Calculated properties

We ran DFT (r2SCAN) on Sc at the Σ9 (221)[1-10] symmetric tilt grain boundary in fcc Cu (substituting for Cu 3.4 Å from the boundary plane, one solute atom per 0.77 nm²) (remark: this method missed its lab check) and found that its segregation energy relative to a substitutional site in bulk Cu (negative = favorable segregation) is -0.17 eV.